an Al vacancy near the interface of pseudomorphic Al0.5Ga0.5N on GaN(0001), 6.0 Å into the Al0.5Ga0.5N from interface 2, the N face, (000-1), of GaN against Al0.5Ga0.5N, at a site bonded to 4 N by HSE06 hybrid DFT (remark: one site in one model; the defect moves or rebonds away from this site; this method missed its lab check) -> isotropic 14N hyperfine parameter at the most spin-polarized atom in charge state +4 30.4 MHz
an O vacancy with 2 N in place of 2 O beside it near the interface of amorphous HfO2 on amorphous SiO2, 0.3 Å into the amorphous HfO2 from interface 1 by HSE06 hybrid DFT (remark: one site in one model; this method missed its lab check) -> isotropic 14N hyperfine parameter at the most spin-polarized atom in charge state +1 28.6 MHz
V_O–N complex near the o-Hf0.5Zr0.5O2(100)/a-Al2O3 interface, at a depth of 0.7 Å in amorphous Al2O3 from interface 1 by HSE06 hybrid DFT (remark: one site in one model; this method missed its lab check) -> isotropic 14N hyperfine parameter at the most spin-polarized atom in charge state +3 28.1 MHz
interstitial O near SiO2 on polar Al0.25Ga0.75N faces, 2.4 Å into the Al0.25Ga0.75N from interface 2, the N face, (000-1), of Al0.25Ga0.75N against SiO2, bonded to 2 Al + 2 Ga at charge +2, bonded to 2 Al + 1 Ga at charge -2 by HSE06 hybrid DFT (remark: one site in one model; the defect moves or rebonds away from this site; its depth differs with its charge; this method missed its lab check) -> isotropic 14N hyperfine parameter at the most spin-polarized atom in charge state +1 26.8 MHz